Simulation summary

Li2HfMoO6 (R3, #146); r²SCAN+U; net magnetization: 0.00 μB/atom
LiAlSi7As2 (P3m1, #156); DFT (r2SCAN); net magnetization: 0.00 μB/atom
HfTeS (C2/m, #12); DFT (r2SCAN); net magnetization: 0.00 μB/atom
VZn2 (P63/mmc, #194); DFT (r2SCAN); net magnetization: 0.00 μB/atom